{"formula": "the reactant complex of the gas-phase abstraction RhH(PF3)4 + OH → Rh(PF3)4 + H2O", "case": "doublet", "xc": "r²SCAN-D4//ωB97X-D3(BJ)", "remark": "not checked against measurements", "ΔH(298 K) relative to separated reactants [kJ/mol]": -7.3}
{"formula": "pre-reactive complex for gas-phase ligand exchange between NbH₂F₃ and BH₃ to form NbH₃F₂ and BH₂F", "case": "spin multiplicity 1", "xc": "PW6B95-D3(BJ)//ωB97X-D3(BJ)", "remark": "not checked against measurements", "ΔH(298 K) relative to separated reactants [kJ/mol]": -189.7}